formula	case	method	remark	result
Si(110) capped by a monolayer of H, one on each topmost Si	etch step (*Si)(*SiH)SiI2 + I(g) → (*SiH)SiI3 + *Si• (I• breaking the Si-Si back bond; once the site has reacted with 1 HI), 1.25 nm² supercell	r2SCAN+rVV10	-	bond length of the newly formed Si–I bond in the product state 2.46 Å
bare Ir(111) surface	ordered monolayer of the carboxylic acid C9H18O2 (R-COOH → RCOO* + ½ H2, R = octyl)	BEEF-vdW on rev-vdW-DF2 geometries	not checked against measurements; a thicker slab probably binds a little more strongly; a small difference, which magnifies errors	incremental reaction energy per added molecule (3.93 → 4.49 nm⁻², negative if exothermic) -0.8 eV; incremental reaction energy per added molecule (4.49 → 5.24 nm⁻², negative if exothermic) -0.1 eV
amorphous Zr₂Al₂O₇ network	reaction Al-O + H2 → Al-H + H-O of one molecule with one Al-O bond, at one typical 1.73 Å bond of the attacked AlO4 unit, leaving O shared by 2 Al and 1 Zr, its other bonds at 117° and 130° to this one	transition-state theory on r2SCAN+rVV10	not checked against measurements; a learned potential made the glass; other bonds change too; the search is unsure in glasses with a metal; includes the molecule's move from another atom, where it may react more easily; rough, as the saddle's unstable mode wasn't resolved; the attacked bond doesn't fully break; no tunnelling or back reaction	decadic logarithm of the rate coefficient in s⁻¹ for a molecule in the site neighbouring the bond at 400 °C 5.8; decadic logarithm of the rate coefficient in s⁻¹ for a molecule in the site neighbouring the bond at 900 °C 8.8
reaction of adsorbed MoCl₄ with adsorbed Si to give adsorbed MoCl₃ and adsorbed SiCl on Mo(321) pre-covered with 5.4 Si atoms per nm²	supercell area of 1.11 nm²	rev-vdW-DF2	this method missed its lab check on clean surfaces' barriers; it may split as it lands	activation energy Ea (reference: reactants adsorbed separately) 0.38 eV